corundum (aluminum oxide), Y_Al–O_i pair, q = -1, S = 1/2, approximately C1 symmetry
functional: PBEsol on HSE06 geometries
remark: this charge is never the stable one
net spin on all the Al atoms: -0.01 electrons
net spin on all the O atoms: 0.99 electrons
net spin on all the Y atoms: 0.02 electrons